(100) ordered Ga₀.₆Al₀.₄As surface [I4̄m2, no. 119], 6.0 Å slab / DFT (LDA) / EA: 4.94 eV
Zr₃Cr₈Al [P3m1, no. 156], neutral Al antisite on the Cr site (Al_Cr) (site 1 of 4), 36-atom cell, chemical potentials of the pure elements / mBEEF (remark: doubtful: it includes the strain energy of another functional's geometry) / energy of formation: -1.04 eV
Ti₂Ni₃CuAl₂ [P3m1, no. 156], Co substitutional on Ni (Co_Ni) (next to 3 Al, 1 Cu, 3 Ni and 4 Ti), 1 out of 12 / DFT (r2SCAN) / substitutional energy: 0.48 eV
GaBSb2 [R3m], neutral Sb vacancy (next to 1 B and 3 Ga), 28-atom cell, from the pure elements / PET-OMat-S (machine-learned potential) / energy of formation: 1.01 eV